Computed values

Ag2ZnAsS4 [I-42m] / r2SCAN / computed energy band gap 0.0 eV
bismuth telluroiodide [C2/m] / HSE06+D3(BJ) / computed lowest direct band-gap energy E_dir 1.522 eV; vs experimental value: BiTeI (P-3m1): band gap 0.38 eV
2H-tantalum disulfide, under uniaxial strain of +1.5% in the [1-100] direction / HSEsol+SOC / average DOS within approximately ±0.2 eV of the Fermi level 0.528 states/eV per atom
BaSrCa2Bi2O [I4mm] / MACE-MPA-0 (machine-learned potential) / atomic volume 31 Å^3/atom
Mn2As2O7 [C2/m] / optB86b-vdW (remark: not the ground state) / largest atomic spin magnetic moment 4.466 μ_B
HgZn3Se4 [P3m1] / Stillinger-Weber (force field) / K0 62 GPa
MnCu4In [F-43m], under uniaxial strain of +1% in the [110] direction / PET-OMat-S (machine-learned potential) / minimum optical phonon frequency ω_min at the Γ point (imaginary modes negative) 62.91 cm^-1
CaY2SnO6 [R3], +3% biaxial strain in the (10-10) plane / MACE-MPA-0 (machine-learned potential) / atomic volume 15 Å^3/atom
Cu2ZrTe3 [C2/m], at 4 GPa / r2SCAN (remark: without LO-TO splitting) / highest optical phonon frequency at Γ 250 cm^-1
ScPdSn [P63mc] / PBEsol / c-axis resistivity–mean free path product 6.983 10⁻¹⁶ Ω m² / polycrystalline Poisson's ratio ν (Hill average) 0.339 / speed of sound (longitudinal, polycrystalline) 4.297 km/s / polycrystalline transverse sound velocity 2.120 km/s / elastic-constant Debye temperature TD 264.8 K
Lu5YO9 [P31m] / r²SCAN+D3(BJ) / harmonic mean of the directional hole effective masses 0.951 mₑ
AsTe3 [Pmmm], with the lattice vectors of SbTe3 / PET-MAD-S 1.6 (machine-learned potential) (remark: without LO-TO splitting) / highest optical phonon frequency at Γ 124 cm^-1
TaTi3C2N2 [P3m1] / PET-OMAD-S (machine-learned potential) / atomic volume 10 Å^3/atom
CuAg2Ni3O6 [C2/m] / r2SCAN (remark: doubtful) / K0 175 GPa
CdInAsS [R3m] / r2SCAN / ΔEf -0.6 eV per atom
Fe2Pd3Cu [P4/mmm] / HSE06 / computed energy band gap 0.0 eV